Q: What does DFT-PBEsol give for Mg6S2SeTe3 [No. 8]?
A: The theoretical smallest direct gap is 2.101 eV.

Q: What does EAM (force field) give for PdCu7 [Pmm2]?
A: The shear modulus (Hill average) is 33.92 GPa and the Young's modulus (Hill average) is 93.85 GPa.

Q: What does PBE+D3(BJ) give for InGaS2 [No. 160] (at the lattice parameters of InGaSe2)?
A: The theoretical band gap is 0.5 eV.

In experiments on unstrained NaPb3 (cubic, Pm-3m), the band gap is 0 eV (a metal, no gap).
Task: estimate the WC result for NaPb3 [No. 123] ((110) in-plane biaxial strain of -1.5%).
Answer: theoretical band gap 0.0 eV

Q: What does DFT-PBEsol give for PbGe3Se4 [No. 8] ((010) in-plane biaxial strain of -1%)?
A: The lattice constant a is 11.39 Å, the lattice constant b is 8.107 Å, the lattice constant c is 4.034 Å, the density is 6.606 g/cm³, the mean distance to the nearest neighbour is 2.689 Å and the shortest distance from Se to its first shell of neighbours is 2.634 Å.

Task: estimate the DFT-PBEsol result for Ni7Al2Sn2 [No. 187].
Answer: density 8.098 g/cm³, mean distance to the nearest neighbour 2.394 Å, lattice constant a 4.111 Å, lattice constant c 9.837 Å and mean distance from the Sn site to its 10 nearest neighbours 2.602 Å

Q: What does WC give for a sheet of MoSSe (+3% biaxial strain in its plane) (remark: doubtful)?
A: The electron affinity is 4.1 eV.

Task: estimate the DFT (LDA) result for Pb2ZnSeTe2 [No. 156] (at 3 GPa).
Answer: bulk modulus 68 GPa